Computed values

With vdW-DF, we obtain for HfZr3CN3 (I4mm) a N(E) within ~0.2 eV of EF of 0.276 states/eV per atom.